Crystal	Case	Method	Remark	Integrated IR absorption intensity per cell, polarised along the surface normal [km/mol]
Si(001)-(2×1) surface terminated with hydrogen except at the reaction site	band of the symmetric Sn-H stretch of SnH3 bonded to Ge (one mode per cell) at the reacting site after the step SnH4(g) → SnH3* + H* (at the two atoms of one dimer (bare Ge and bare Ge)), 2.4 nm² cell	rev-vdW-DF2	not checked against measurements; the product may have lower forms	41
α-cristobalite SiO2(101) with 4.9 NH2 per nm²	band of the N-H stretch of NH bonded to Hf and Si (one mode per cell) at the reacting site after the step N-H* + HfCl4 → N-HfCl3* + HCl, 1.6 nm² cell	r2SCAN+rVV10	not checked against measurements; one of several forms of this termination; the product may have lower forms	0.5